First-principles data

With r²SCAN, we obtain for Ti₃S (Cmcm) a mass density of 4.83 g/cc, a formation energy with respect to competing phases of -12 meV per atom and a density of states at the Fermi level of 0.64 per eV per atom.

With r2SCAN+rVV10, we obtain for Ba₂Pd(AsO₄)₂ (C2/m) a mass density of 4.88 g/cc, a formation energy with respect to competing phases of 35 meV per atom and an atomization energy per atom of 4.95 eV per atom.